crystal	symmetry	case	theory	result
Hf2TiCN2	P3m1	Ge substituting for C, 1 in 4	DFT-PBEsol	substitution energy 3.74 eV
ordered TiBr1.5Cl2.5	No. 1	-	vdW-DF-cx	theoretical band gap 1.96 eV
FeB-type HfSi (100) surface	No. 62	3.4 Å slab	DFT-r2SCAN	work function 3.09 eV
CuAu-type BiNa	-	Ge substitutional on Bi, 1 out of 16	DFT-PBEsol	lattice constant a 3.380 Å; lattice constant c 4.829 Å; mean distance from the doped site to its 12 nearest neighbours 3.350 Å; change in volume per atom -0.604 %